First-principles data

- ScB4 (P4/mbm, tetragonal), (111) facet: r²SCAN workfunction 3.7 eV
- Sc4GeTe3 (Cmmm, orthorhombic): r²SCAN theoretical density 5.38 g/cc, decomposition energy (negative if stable) 16 meV per atom, E_coh per atom 4.61 eV/atom, density of states at the Fermi level 0.49 per eV per atom
- Mn24Si8O32ClF15 (P1): r²SCAN+U total magnetic moment per atom 0.0 μB per atom
- NaCuO (I4/mmm, tetragonal): r²SCAN+U theoretical density 3.80 g/cc, decomposition energy (negative if stable) -57 meV per atom
- Ba3Te2O9 (P63/mmc, hexagonal), point defect Ta_{Te}: r²SCAN, against HSE06's band edges acceptor level position above Ev 1.37 eV, depth ΔE of the deepest defect level from the closer of Ec and Ev 1.37 eV, defect-related photoluminescence (PL) peak energy 1.72 eV, classical capture barrier height in the configuration coordinate diagram 0.53 eV
- Y15ScAu16 (Fm-3m, cubic): PBEsol cell volume per atom 22 Å³ per atom
- YSc2O4 (Cmmm, orthorhombic), (111) facet: r²SCAN+rVV10 surface energy σ 0.4 J/m2
- praseodymium trihydroxide (P63/m, hexagonal): r²SCAN theoretical density 4.64 g/cc, decomposition energy (negative if stable) -59 meV per atom [measured: density 4730 kg/m³ (hexagonal)]